Calculated properties

PET-OMAD-S (machine-learned potential) run on Mg₅SeTe₄ in I4̄m2, (001) biaxial strain, ε_∥ = -3%, ε_⊥ = 0 finished: E(ε) − E(0) = 14.85 meV/atom, average in-plane stress (tensile positive) = -2.658 GPa
r²SCAN+rVV10 run on Mg2ZrTi in P4mm finished: theoretical VBM–CBM gap = 0.00 eV
GGA-PBEsol run on TiAu4Al in Cmmm finished: enthalpy of formation = -0.46 eV atom⁻¹
r2SCAN meta-GGA run on Zr₃Ti₃Sn₂Si in P6̄2m finished: volume = 19.8 A^3/atom